RuB (P63/mmc) / SOGGA / E$_{form}$ -0.30 eV per atom
NaGeSb (R3m) / MS1 / average electron effective mass 0.24 m0